Simulation summary

TiSn₃C₄ in R3m by PET-OMat-S (machine-learned potential) -> elastic stiffness constant C44 51.40 GPa, Poisson's ratio νH in the Hill approximation 0.272, longitudinal wave speed cL in a polycrystal 6.083 km/s, transverse wave speed cT in a polycrystalline solid 3.404 km/s, Debye temperature derived from elastic moduli 451.2 K
NbS2 in C2/m by HSE06+D3(BJ) -> average volume per atom 17.8 Å^3/atom
Sr₄SeTe₃ in Cmmm by TPSSh -> calculated Eg 2.38 eV
2H-VS₂ by r²SCAN+D3(BJ) -> lowest ω_opt(Γ) (< 0 if imaginary) 32.86 cm⁻¹